Computed values

monoclinic ZrWO₄ (zirconium tungsten oxide) in Pc, monoclinic; vdW-DF-cx (remark: doubtful: it includes the strain energy of another functional's geometry); energy of mixing from ZrO2 and WO2 in the P21/c structure: 57.16 meV/atom